DFT-r2SCAN run on Ta4Nb4Cr12Co3Ni [C2/m] finished: mean density of states in a window of roughly ±0.4 eV centred on EF = 0.901 states/eV per atom, spin polarization near the Fermi level = -8.71 %, maximum atom-resolved spin moment = 1.572 μB
HSE12 run on TaW4 [I4/m], neutral Ta vacancy, 25-atom cell finished: mean density of states in a window of roughly ±0.4 eV centred on EF = 0.392 states/eV per atom
DFT (LDA) run on Nb3Si2 [P4/mbm] finished: mean density of states in a window of roughly ±0.4 eV centred on EF = 0.592 states/eV per atom
DFT (LDA) run on Zr4Co7Ge3Si3 [R3m], neutral Si on the Co site (6-fold site), 34-atom cell finished: mean density of states in a window of roughly ±0.4 eV centred on EF = 0.650 states/eV per atom
vdW-DF-cx run on Sr2Ag4In3Al [P-4m2], neutral Sr-site vacancy, 30-atom cell finished: mean density of states in a window of roughly ±0.4 eV centred on EF = 0.488 states/eV per atom
DFT-PBEsol run on dimagnesium silicide [P-62m] finished: mean density of states in a window of roughly ±0.4 eV centred on EF = 0.250 states/eV per atom
DFT (LDA) run on Ir5Rh4Co [P4/mmm], Ag atom occupying an Ir lattice site (site 2 of 3), 20% Ag finished: mean density of states in a window of roughly ±0.4 eV centred on EF = 1.220 states/eV per atom, spin polarization near the Fermi level = -4.85 %, total magnetic moment per cell = 1.416 μB, maximum atom-resolved spin moment = 1.293 μB
DFT-HSE06 run on zirconium monophosphide [R3m] finished: mean density of states in a window of roughly ±0.4 eV centred on EF = 0.197 states/eV per atom
DFT-r2SCAN run on Pd5Cu2Sb [Fmmm], Zn atom occupying a Cu lattice site, 1 in 8 finished: mean density of states in a window of roughly ±0.4 eV centred on EF = 0.448 states/eV per atom
DFT-r2SCAN run on PtRh3Al4 [Im-3m] finished: mean density of states in a window of roughly ±0.4 eV centred on EF = 0.445 states/eV per atom
DFT-HSE06 run on Y2Sn3Sb [I41/amd], In atom occupying a Sn lattice site (12-fold site), 1 in 12 finished: mean density of states in a window of roughly ±0.4 eV centred on EF = 0.328 states/eV per atom
BEEF-vdW run on Ti4CoBi2 [C2/c], neutral Bi-site vacancy, 28-atom cell finished: mean density of states in a window of roughly ±0.4 eV centred on EF = 1.171 states/eV per atom